DFT results

compound  space group  case  method  average volume per atom [Å³ per atom]
V4CrN5  I4/m  -  SevenNet-l3i5 (machine-learned potential)  9
titanium orthosilicate  F-43m  -  PET-OMat-S (machine-learned potential)  21
HfSnGe2O8  Cmm2  -2.4% biaxial strain in the (010) plane  SevenNet-l3i5 (machine-learned potential)  11
HfZrBr8  P2  -  PET-MAD-S 1.6+D3(BJ) (machine-learned potential)  32